Within DFT-PBEsol, the (100) surface of NbNiAl2 [I-4m2] (3.8 Å film) is found to have a work function of 3.98 eV.
An isolated sheet of NbMoSe4 [Cm] (2 monolayers) was studied in DFT-PBE, where its work function equals 5.48 eV.
The (11-20) facet of NbTiN2 [P3m1] (film 4.8 angstroms in thickness) was studied in DFT-r2SCAN, where its work function equals 3.34 eV.
Within DFT-PBEsol, the (10-10) surface of In3AsSb2 [P-3m1] (7.1 Å film) is found to have a work function of 4.22 eV.
The (001) surface of rock-salt TiN [Fm-3m] (8.4 Å film) was studied in DFT-PBEsol, where its work function equals 2.83 eV. As measured, TiN (Fm-3m) has a work function of 4.7 eV.
Within DFT-r2SCAN, the (111) facet of fcc copper (film 12.3 angstroms in thickness) is found to have a work function of 4.91 eV. When the (111) surface of Cu (Fm-3m) is measured, the work function is 4.85 eV ((111) face).
Within DFT-PBEsol, the (100) facet of TaAsP [C2/m] (film 15.9 angstroms in thickness) is found to have a work function of 4.82 eV.
The (110) surface of LiRuGa2 [Fm-3m] (4.3 Å film) was studied in DFT-PBE, where its work function equals 3.80 eV.
An isolated sheet of InMnPCl [R3m] (1L nanosheet) was studied in DFT (LDA) (remark: doubtful), where its work function equals 5.02 eV.
The (11-20) facet of WSiC2 [P3m1] (film 7.7 angstroms in thickness) was studied in DFT-PBEsol, where its work function equals 4.64 eV.
The (110) surface of TiAu4 [I4/m] (9.1 Å film) was studied in DFT-r2SCAN, where its work function equals 4.89 eV.
The (11-20) facet of B2NP [R3m] (film 13.0 angstroms in thickness) was studied in DFT-PBEsol, where its work function equals 4.65 eV.
The (001) facet of η-AuSn4 [Ccce] (film 9.8 angstroms in thickness) was studied in DFT-PBE, where its work function equals 4.30 eV.
The (100) facet of NbW2CN2 [C2] (film 6.1 angstroms in thickness) was studied in DFT-PBE, where its work function equals 3.47 eV.
The (100) facet of MnP-type nickel monosilicide [Pnma] (film 7.6 angstroms in thickness) was studied in DFT-PBEsol, where its work function equals 4.86 eV. As measured, NiSi (Pnma) has a work function of 4.82 eV.
Within revPBE+D3(BJ), the (110) surface of AuIn [P4/mmm] (15.6 Å film) is found to have a work function of 4.07 eV.
The (11-20) facet of TlAuP2 [R3m] (film 6.1 angstroms in thickness) was studied in PBE+D3, where its work function equals 4.67 eV.
Within DFT-PBEsol, the (010) facet of PtNi2Al3 [Cmmm] (film 12.3 angstroms in thickness) is found to have a work function of 4.82 eV.
The (11-20) facet of CoNiSi4 [R-3m] (film 5.7 angstroms in thickness) was studied in revPBE, where its work function equals 4.65 eV.
Within DFT-PBEsol, a thin (110)-oriented layer of ruthenium aluminide (approximately 11 Å thick, with Ge on the outermost Al sites) is found to have a work function of 4.77 eV.
A thin (11-20)-oriented layer of AuCd (approximately 8 Å thick, with Li on the outermost Cd sites) was studied in DFT-PBEsol, where its work function equals 3.81 eV.
The (100) facet of Co2GeSi [P2_1] (film 9.0 angstroms in thickness) was studied in DFT-PBE, where its work function equals 4.30 eV.
The (100) facet of Zr2Ni2In [P4/mbm] (film 3.6 angstroms in thickness) was studied in DFT-PBE, where its work function equals 3.64 eV.
Within DFT-PBEsol, the (11-20) facet of TaWN2 [P3m1] (film 7.6 angstroms in thickness) is found to have a work function of 3.94 eV.
Within rev-vdW-DF2, an isolated sheet of trigonal iron thiogallate (2 monolayers) is found to have a work function of 4.52 eV.
Within DFT-PBEsol, the (001) facet of vanadium dioxide(R) (film 5.6 angstroms in thickness) is found to have a work function of 4.80 eV. Measurements on VO2 (P21/c) find a work function of 4.81 eV.
The (100) surface of PdAu3 [I4/mmm] (8.1 Å film) was studied in DFT-PBEsol, where its work function equals 5.30 eV.
An isolated sheet of Pt3Se4Te2 [P3m1] (1L nanosheet) was studied in DFT (LDA) (remark: doubtful), where its work function equals 5.03 eV.
The (111) facet of fluorite-type nickel disilicide (film 15.6 angstroms in thickness) was studied in DFT-r2SCAN, where its work function equals 4.66 eV. As measured, NiSi2 (Fm-3m) has a work function of 5.03 eV.
The (100) surface of Y2Pd2Pb [P4/mbm] (7.7 Å film) was studied in vdW-DF-cx, where its work function equals 2.79 eV.
The (10-10) facet of Ti3Nb3Bi2 [R32] (film 4.3 angstroms in thickness) was studied in DFT-PBEsol, where its work function equals 3.88 eV.
The (11-20) facet of Cu2SeBr [R3m] (film 3.9 angstroms in thickness) was studied in rSCAN, where its work function equals 5.62 eV.